C_3≡Si• defect near the interface of SiO$_{2}$ on the polar faces of 4H-SiC, 0.8 Å into the 4H-SiC from interface 1, the Si face, (0001), of 4H-SiC against SiO2, total charge 0, reaction: Si-H → bare Si + H in a nearby bond; HISS (remark: one path at one site in one model; the bonds that change differ from those named; an end point may not be fully relaxed; the path dips below its end; the same calculation in HSE06 missed its lab check); energy of the final state relative to the neutral passivated site alone 2.3 eV